## a-SiO₂/a-InGaZnO₄ stack, O atom (bonded to 2 Si at 1.62 to 1.63 Å with an angle of 132°; 5.6 Å into the amorphous SiO2 from the interface) in a stack
PBEsol ΔSCF on HSE06 geometries results
remark: atoms' shifts narrowly missed their lab check; one small model of the interface; includes this model's interface dipole
O 1s chemical shift from the average binding energy in the bulk-like region of the amorphous InGaZnO₄: 1.80 eV
O 1s binding energy shift without final-state screening, measured from the average line inside the amorphous InGaZnO₄: -0.09 eV
final-state term of ΔEB(O 1s) relative to the mean line inside the a-InGaZnO₄: 1.89 eV

## amorphous form of InGaZnO₄, O atom (neighbours Ga at 1.85 Å (which has 4 O), Ga at 1.89 Å (4 O), Zn at 1.93 Å (4 O); 3.27 Å from the defect) at an O vacancy (charge +2; the missing O was bonded to 2 In and 1 Zn; nearest metals In at 2.2 Å, Ga at 2.4 Å, Zn at 2.7 Å, Ga at 3.0 Å and In at 3.0 Å)
LAK ΔSCF on r²SCAN geometries results
remark: not checked against measurements; a learned potential made the glass; without the cell's charged background, about 0.2 eV higher per unit of positive charge
O 1s XPS binding energy shift vs. the mean over O atoms in the defect-free film: 0.13 eV

## amorphous HfO2 on amorphous InGaZnO4, O atom (bonded to 3 In at 2.07 to 2.18 Å; 2.2 Å from the defect's centre; 4.3 Å into the amorphous InGaZnO4 from the interface) at an O vacancy (charge +2; 5.2 Å into the amorphous InGaZnO4 from the interface) in a stack
HSE06 ΔSCF results
remark: atoms' shifts narrowly missed their lab check; one small model of the interface; includes a wider rearrangement of the stack; atoms move off their sites
O 1s core-level shift with respect to the mean binding energy in the interior of a-InGaZnO₄ without the defect: -0.24 eV

## amorphous oxide with a metal composition of In:Ga:Zn = 4:2:3, O atom (neighbours In at 2.07 Å (which has 5 O), In at 2.12 Å (6 O), In at 2.14 Å (6 O)), defect-free, quenched sample 3
HSE06 ΔSCF on r²SCAN geometries results
remark: not checked against measurements; a learned potential made the glass
O 1s XPS binding energy shift vs. the mean over O atoms in the defect-free film: -0.75 eV

## amorphous oxide with a metal composition of In:Ga:Zn = 3:2:1, O atom (neighbours Zn at 1.96 Å (which has 4 O), In at 1.99 Å (4 O), In at 2.07 Å (5 O)), defect-free, quenched sample 2
HSE06 ΔSCF on r²SCAN geometries results
remark: not checked against measurements; a learned potential made the glass
O 1s XPS binding energy shift vs. the mean over O atoms in the defect-free film: 0.08 eV

## monoclinic ZrO2 in P21/c, Si on Zr's site next to a vacancy of O, charge +2, on the O site with 4 Zr at 2.15 to 2.27 Å and the O site with 3 Zr at 2.05 to 2.16 Å, atom: O with 1 Si at 1.70 Å and 2 Zr at 2.17 to 2.69 Å, part of the defect
PBEsol ΔSCF on r²SCAN geometries results
remark: such values missed their lab check
O 1s XPS chemical shift vs. the mean of all oxygen sites in the defect-free crystal: 1.06 eV

## SiO2 on Si(001) (model 2), O atom (bonded to 3 Si at 1.77 to 1.80 Å; 1.8 Å from the defect's centre; 0.1 Å into the amorphous SiO2 from the interface) at a Si dangling bond (backed by three O) (charge +1; 1.5 Å into the amorphous SiO2 from the interface) in a stack
PBEsol ΔSCF on HSE06 geometries results
remark: atoms' shifts narrowly missed their lab check; one small model of the interface
O 1s core-level shift with respect to the mean binding energy in the interior of a-SiO₂ without the defect: 1.10 eV
initial-state (IS) core-level shift ΔEIS of O 1s, with the mean binding energy inside the defect-free amorphous SiO₂ taken as zero: 2.42 eV
final-state shift ΔEFS(O 1s) vs. the mean line inside a-SiO₂ without the defect: -1.32 eV

## lanthanum-doped HfO₂/SiO₂ on (001) silicon, O atom (bonded to 2 Si at 1.64 to 1.70 Å with an angle of 128°; 3.2 Å from the defect's centre; 1.4 Å into the amorphous SiO2 from the Si/SiO2 interface at the channel's upper face) at a Si dangling bond (backed by three Si) (charge -1; 0.4 Å into the Si from the Si/SiO2 interface at the channel's upper face) in a stack
r²SCAN ΔSCF on HSE06 geometries results
remark: atoms' shifts narrowly missed their lab check; one small model of the interface
O 1s core-electron binding energy (CEBE) minus its mean inside the amorphous SiO₂ on the channel's top face without the defect: -1.33 eV

## a-In-Ga-O (cation ratio In:Ga = 2:1), O atom (neighbours In at 2.06 Å (which has 4 O), In at 2.06 Å (4 O), In at 2.39 Å (6 O); 3.32 Å from the defect) at interstitial H (charge -1; as H on metal; nearest metals Ga at 1.8 Å, In at 1.8 Å, In at 2.9 Å, Ga at 3.0 Å and Ga at 3.3 Å)
LAK ΔSCF on r²SCAN geometries results
remark: not checked against measurements; a learned potential made the glass; usually not the lowest form at this charge; without the cell's charged background, about 0.2 eV higher per unit of positive charge
O 1s XPS binding energy shift vs. the mean over O atoms in the defect-free film: -0.51 eV

## diamond cubic Si, substitutional Te dopant adjacent to an O interstitial defect, charge +2, atom: O with 2 Si at 1.60 to 1.63 Å, part of the defect
HSE06 ΔSCF on r²SCAN geometries results
remark: such values missed their lab check; one k-point can split like atoms by about 0.3 eV
O 1s core-level binding energy shift relative to interstitial O in charge state 0: 0.95 eV

## amorphous oxide with a metal composition of In:Ga:Zn = 2:2:1, O atom (of a hydroxyl; neighbours Zn at 2.04 Å (which has 5 O), In at 2.23 Å (6 O), In at 2.38 Å (7 O); H at 0.970 Å; 0.97 Å from the defect) at interstitial H (charge +1; as a hydroxyl; nearest metals In at 2.5 Å, In at 2.7 Å, In at 2.7 Å, In at 2.7 Å and Zn at 2.7 Å)
r²SCAN ΔSCF results
remark: a learned potential made the glass; includes a lasting rearrangement of the glass; without the cell's charged background, about 0.2 eV higher per unit of positive charge
O 1s XPS binding energy shift vs. the mean over O atoms in the defect-free film: 1.07 eV

## amorphous In-Ga-Zn oxide (In:Ga:Zn = 5:1:3), O atom (neighbours In at 2.13 Å (which has 5 O), In at 2.14 Å (5 O), In at 2.21 Å (6 O), In at 2.24 Å (6 O); 3.0 Å from the defect) at interstitial H (charge -1; as H on metal; nearest metals In at 2.0 Å, In at 2.0 Å, Zn at 2.4 Å, Zn at 2.8 Å and In at 3.6 Å)
HSE06 ΔSCF on r²SCAN geometries results
remark: not checked against measurements; a learned potential made the glass; usually not the lowest form at this charge; without the cell's charged background, about 0.2 eV higher per unit of positive charge
O 1s XPS binding energy shift vs. the mean over O atoms in the defect-free film: 0.01 eV

## a-SiO₂ with OH coverage of 4.1 nm⁻², O atom (in Cl2MoO; bonded to Mo) of the adsorbed product of the step O-H* + O-MoOCl3* → (O)2MoOCl2* + HCl (earlier: MoOCl4 binds at O-H and loses Cl as HCl), coverage 0.69 per nm²
HSE06 ΔSCF on r²SCAN+rVV10 geometries results
remark: not checked against measurements; one small patch, and a learned potential made the glass; the surface is metastable, as it has a lower form; the product may have lower forms
O 1s binding energy shift relative to O bonded to Mo in gas-phase MoOCl₄: -0.93 eV

## monoclinic HfO2(001) on amorphous SiO2, O atom (bonded to 3 Hf at 2.02 to 2.09 Å; 2.9 Å from the defect's centre; 3.2 Å into the monoclinic HfO2 from the interface) at an O vacancy with added 2 H (charge -2; 1.2 Å into the monoclinic HfO2 from the interface) in a stack
r²SCAN ΔSCF on HSE06 geometries results
remark: atoms' shifts narrowly missed their lab check; one small model of the interface
O 1s XPS chemical shift from the mean line inside the monoclinic HfO₂ layer of the defect-free stack: -0.46 eV

## amorphous oxide with a metal composition of In:Ga:Zn = 2:1:1, O atom (neighbours In at 2.07 Å (which has 5 O), In at 2.11 Å (5 O), In at 2.18 Å (6 O)), defect-free, quenched sample 1
r²SCAN ΔSCF results
remark: not checked against measurements; a learned potential made the glass
O 1s XPS binding energy shift vs. the mean over O atoms in the defect-free film: -0.49 eV

## a-HfO₂/a-InGa₃Zn₂O₈ stack, O atom (bonded to 1 Ga at 1.86 Å, 1 Zn at 1.99 Å and 2 In at 2.32 to 2.37 Å; 3.1 Å from the defect's centre; 3.1 Å into the amorphous InGa3Zn2O8 from the interface) at C on O's site with added H (charge +3; 0.7 Å into the amorphous InGa3Zn2O8 from the interface) in a stack
r²SCAN ΔSCF on HSE06 geometries results
remark: atoms' shifts narrowly missed their lab check; one small model of the interface; includes a wider rearrangement of the stack; atoms move off their sites; a lower structure may be missing
O 1s core-level shift with respect to the mean binding energy in the interior of a-InGa₃Zn₂O₈ without the defect: 0.45 eV